Computed values

We ran transition-state theory on HSE06-D3(BJ)//r2SCAN+rVV10 on the reaction O-H* + MoO2Br2 → O-MoO2Br* + HBr at a full inhibitor layer of aniline (bound by aniline + OH* → C6H6N* + H2O; 4.5 per nm²) on a-Al₂O₃ with a surface OH coverage of 7.2 per nm² (1.11 nm² cell, gas at 10 Pa) (remark: not checked against measurements; from a constrained structure, not a true saddle; one patch of a glass that a learned potential made; the slab has a lower form; the top may be a constrained point on the way into the layer; with estimated vibrations) and found that its lg(r_net / s⁻¹) per site, competing pathways excluded, T = 250 °C is -12.8, its lg(r_net / s⁻¹) per site, competing pathways excluded, T = 400 °C is -10.2 and its lg(r_net / s⁻¹) per site, competing pathways excluded, T = 550 °C is -8.5.

We ran r2SCAN-D4//ωB97X-D3(BJ) on cleavage of the SnI₃–H bond in gas-phase SnHI₃ (remark: not checked against measurements) and found that its bond cleavage energy at 0 K is 2.50 eV.

When the reaction SiHCl3(g) → SiCl3* + H* (dissociative adsorption; SiCl3 goes to the Si atom and H to the Ge atom) at the two atoms of one dimer (bare Si and bare Ge) on otherwise hydrogen-covered silicon (001)-(2×1) surface (2.36 nm² cell) is calculated with transition-state theory on ωB97M-V//r2SCAN+rVV10 (remark: r2SCAN+rVV10 missed its lab check on barriers), the log10 of the rate constant in s⁻¹ from the adsorbed state at 800 °C is 8.3 and the log10 of the rate constant in s⁻¹ from the adsorbed state at 1000 °C is 8.9.

We ran rev-vdW-DF2 on B in place of one Si atom 4.2 Å below the Ru/Si-terminated CsCl-type RuSi(110) surface (remark: this method missed its lab check on pure metals) and found that its energy change on replacing one silicon atom with boron drawn from gaseous BH₃ less 3/2 H₂, the removed atom going to solid silicon is 0.59 eV.

We ran r2SCAN+rVV10 on the reaction Si2H6(g) → Si2H5* + H* (dissociative adsorption) at two neighbouring top atoms (bare Si and bare Si) on H-covered Si(111) surface, apart from the reacting sites (1.15 nm² cell) (remark: not checked against measurements) and found that its adsorption energy of the reactant before it reacts (negative values mean binding) is -0.28 eV and its E_rxn (product vs. separated reactants) is -2.61 eV.

We ran r2SCAN+rVV10//rev-vdW-DF2 on CH₂OH* dissociation to CHOH* + H* at the (321) surface of molybdenum (remark: the same calculation in rev-vdW-DF2 missed its lab check) and found that its forward barrier Ea,fwd, referenced to the adsorbed reactant is 0.77 eV.

When polar orthorhombic (Pca21) ZrO2 with Nb on 12.5% of the cation sites and compensating vacancies on 3.12% of the cation sites (stress-free, one quasi-random Zr27Nb4O64 cell) is calculated with r2SCAN+rVV10, the average effective coordination number of Nb is 5.9, the average bond length of Nb is 2.019 Å, the average effective coordination number of Zr is 6.7, the average bond length of Zr is 2.140 Å, the average effective coordination number of O is 3.2 and the average bond length of O is 2.119 Å.

When wurtzite Al₀.₇₅Sc₀.₂₅N with 4.17% of the anions replaced by As (stress-free, one quasi-random Al36Sc12N46As2 cell) is calculated with r2SCAN+rVV10 (remark: this method missed its lab check), the high-frequency dielectric constant perpendicular to the c axis is 5.09 and the electronic contribution-only relative permittivity ε∞,33, 3 ∥ c is 5.35.

We ran HSE06 on r2SCAN geometries on an O atom (bonded to 3 Ga at 1.87 to 1.94 Å) in a-InGaZnO₄ at a low density of 5.24 g/cm³ (defect-free, quenched sample 7) (remark: such values missed their lab check; a learned potential made the glass) and found that its C_Q(¹⁷O) is 4.72 MHz.

We ran GGA-PBEsol on Si substituting for Ir at the metastable form of the coincidence interface of IrAl(110) with O-terminated α-quartz SiO2(0001) (one solute atom per 1.27 nm², matched at 10:6 surface cells, rotated by 0°, SiO2 strained by 1.4% and -0.6%) (remark: the same calculation in r2SCAN missed its lab check; an idealized interface, with no sites tried inside the SiO2; the partner has distorted; the clean interface may be only metastable; the fracture surfaces are metastable; the conductor would break within itself first; the bare oxygen-rich face may have a lower form) and found that its Rice-Wang change in work of separation per solute atom, solute on the IrAl fracture surface (negative if embrittling) is 0.39 eV.

We ran r2SCAN+rVV10 on the etch step *Hf + *OH + HI(g) → *Hf-I + H2O(g) (HI turning OH into H2O) on monoclinic HfO₂(-111) slab with a hydroxylated surface, OH densities 2.3 per nm² (terminal) and 2.3 per nm² (bridging) (1.31 nm² cell) (remark: not checked against measurements) and found that its ΔE_ads before reaction (negative if bound) is -0.56 eV, its overall reaction energy, separated reactants to separated products is -0.43 eV, its energy of the separated products relative to the separated reactants, at the most favourable site found is -0.49 eV, its energy change from the separated reactants to the products as adsorbed, desorption not included is -1.68 eV and its desorption energy (E_des) of the gas-phase product is 1.25 eV.

We ran RPBE//r2SCAN+rVV10 on the reaction RuCp2 → Ru(C5H5)* + C5H5* (RuCp2 = bis(cyclopentadienyl)ruthenium) on bare TiN(100) (1.16 nm² cell) (remark: not checked against measurements) and found that its reaction energy from the separated reactants to the adsorbed products is 0.62 eV.

When the reaction [C8H10O2Si]H* + RuO4 → [C8H10O2Si]ORuO2(OH)* at a full inhibitor layer of trimethoxy(phenyl)silane (bound by SiPh(OMe)3 + H* → SiC8H11O2* + CH4O; 2.1 per nm²), less one molecule per cell, on amorphous SiO2 with 4.1 OH per nm² (1.45 nm² cell) is calculated with HSE06-D3(BJ)//r2SCAN+rVV10 (remark: not checked against measurements; one patch of a glass that a learned potential made; the reference layer relaxed to a lower form; the slab has a lower form), the reaction energy from the separated reactants to the adsorbed products is -2.37 eV.

When inward hydrogen diffusion at Al₃Ti(110) (Al-terminated) (1.4 H atoms/nm², from its most stable site on the surface to that up to 2.15 Å deep, no tunneling) is calculated with BEEF-vdW + harmonic transition-state theory on rescaled rev-vdW-DF2 geometries and vibrations (remark: not checked against measurements), the log10 of the rate coefficient in 1/s at 200 °C is 7.0, the log10 of the rate coefficient in 1/s at 300 °C is 8.1 and the log10 of the rate coefficient in 1/s at 400 °C is 8.8.

When an O atom (bonded to 1 Ga and 3 Zn at 1.90 to 2.04 Å) in amorphous InGaZnO_x (In/Ga/Zn molar ratio 1/1/2) (defect-free, quenched sample 4) is calculated with LAK on r2SCAN geometries (remark: such values missed their lab check; a learned potential made the glass), the C_Q(¹⁷O) is -3.08 MHz.

We ran transition-state theory on HSE06-D3(BJ)//r2SCAN+rVV10 with a ωB97M-V cluster correction on the etch step (*N)2(*NH)SnF + H2O(g) → (*N)2SnF(OH)···*NH2 (H2O adding across the Sn-N back bond (to *NH); Sn in place of the reacting Si atom) on β-Si₃N₄(0001) with a mixed termination of 6.0 NH₂ nm⁻² and 6.0 NH nm⁻² (1.50 nm² cell) (remark: r2SCAN+rVV10 missed its lab check on barriers) and found that its log10 of the reaction rate per free site in s⁻¹ from the gas phase at 1 Torr and 25 °C is -2.4, its log10 of the reaction rate per free site in s⁻¹ from the gas phase at 1 Torr and 250 °C is -0.7, its log10 of the reaction rate per free site in s⁻¹ from the gas phase at 1 Torr and 600 °C is 0.3, its log10 of the rate constant in s⁻¹ for reaction from the adsorbed state at 25 °C is 2.6, its log10 of the rate constant in s⁻¹ for reaction from the adsorbed state at 250 °C is 7.2 and its log10 of the rate constant in s⁻¹ for reaction from the adsorbed state at 600 °C is 9.7.